Computed values

bare θ-TaN(0001), ending in Ta, ordered monolayer of the thiol C6H6S (R-SH → RS* + ½ H2, R = phenyl), 3.84 molecules per nm², 2 per cell
functional: BEEF-vdW on rev-vdW-DF2 geometries
remark: not checked against measurements
work function Φ of the uncoated substrate: 5.25 eV